First-principles data

BOC(CH₃)(CHC(CH₃)(O))(a) fragmentation to acac(a) + B(a) on (101̄5)-oriented ruthenium, acac: acetylacetonate / RPBE//rev-vdW-DF2 / activation energy from the adsorbed reactant: 0.82 eV